| Crystal | System | Method | Remark | Result |
|---|---|---|---|---|
| the aqueous cleavage of the Si-N bond of Si(NH2)3-N(SiH3)2 (a cluster model of silicon nitride) by NH2OH (by its O) | 3 further explicit waters, etchant at 1 mol/L, associative path | ωB97M-V/SMD//B3LYP-D4 | this method missed its lab check | Gibbs free energy of the reactant complex relative to the separated reactants at 25 °C 21.1 kJ/mol; G_rel of the 1st TS (forming Si–O bond, 25 °C, zero at separated reactants) 71.5 kJ/mol; free-energy difference at 25 °C (first intermediate, an adduct, minus separated reactants) 3.1 kJ/mol; relative free energy of the second transition structure (H transfer) at 25 °C, with the sum of the isolated reactants set to zero 34.4 kJ/mol; Gibbs free energy of the second intermediate (adduct) relative to the separated reactants at 25 °C 33.0 kJ/mol; ΔG(TS3, Si–O formation) vs. separated reactants at 25 °C 68.1 kJ/mol |
| amorphous HfAl2O5 network | reaction Al-O + H2O → Al-OH + H-O of one molecule with one Al-O bond, at one typical 1.77 Å bond of the attacked AlO4 unit, leaving O shared by 2 Al and 1 Hf, its other bonds at 113° and 142° to this one | r2SCAN+rVV10 | a learned potential made the glass; other bonds change too; rough, as the saddle's unstable mode wasn't resolved; the attacked bond doesn't fully break; a higher saddle may lie on the way | change in zero-point energy from the isolated gas molecule and empty glass to the transition state 0.03 eV |
| ZnO (P63mc) at a doping level of 2.6×10²¹ cm⁻³ (6.25% substitution of Zn by Sr) | neutral dopants arranged periodically, fixed undoped r2SCAN cell, without spin-orbit interaction | r2SCAN meta-GGA | not checked against measurements | host-band free-carrier density normalised to the dopant density 0.00 |
| amorphous Si2N2O with 1.7 NH2, 3.4 OH and 3.4 NH per nm² | surface O atom (bonded to H and Si; 0.4 Å below the surface's top heavy atom) | r2SCAN ΔSCF on r2SCAN+rVV10 geometries | its lab check passed, but had no case like this; one small patch, and a learned potential made the glass; the surface is metastable, as it has a lower form | O 1s BE (vs. E_vac, one-point calibration to experiment) 537.96 eV; ΔBE(O 1s) vs. the substrate peak 1.61 eV; O 1s CLS in the initial-state approximation, relative to the substrate peak 0.43 eV; final-state (screening) contribution to the O 1s binding energy shift from the substrate line 1.18 eV |